How well do first-principles methods describe cubic spinel Cd2SnO4?

Lattice constant a: calculated: GGA-PBE 9.308 Å; r²SCAN 9.222 Å; GGA-PBEsol 9.166 Å | expt.: 9.206 Å (cubic spinel)